SrTiNiAs2 (I-4m2); GGA-PBEsol; DOS near EF (about ±0.2 eV): 0.231 states/eV per atom; modulus of rigidity (Hill average): 32.06 GPa; modulus of elasticity (Hill average): 83.78 GPa; C11: 130.8 GPa; C12: 55.28 GPa; C13: 51.57 GPa
Sc12Ir2TeSe3 (P-6); BEEF-vdW; V/N: 20.9 Å^3/atom
Sc3RuGa2Al3 (P31m), neutral H_i, cell size N_atoms = 27; HSE; DOS near EF (about ±0.4 eV): 0.339 states/eV per atom
Ir8In (I4/mmm), Ni substituting for Ir (next to 2 In and 10 Ir), 1 in 24; GGA-PBEsol; energy of substitution: -0.17 eV
RhPd4 (R-3m), neutral N_i, Pd-rich case, periodic cell with 35 atoms; r²SCAN+SOC (remark: doubtful: it includes the strain energy of another functional's geometry); E_form: 1.05 eV
Ba3TiAl2O9 (P-3m1); r²SCAN; volumetric mass density: 5.944 g/cc; nearest-neighbor distance averaged over all atoms: 2.127 Å; unit cell dimension a: 5.572 Å; lattice parameter c: 6.834 Å; mean nearest-neighbour (NN) distance of barium for a coordination number of 12: 2.787 Å
Ni2CuAgIn2 (Amm2); r²SCAN; DOS near EF (about ±0.4 eV): 0.420 states/eV per atom
Rb2PdP2 (Cmcm), (1 0 0) surface plane, film thickness 9.7 Å; GGA-PBEsol; γ_surf: 0.40 J m⁻²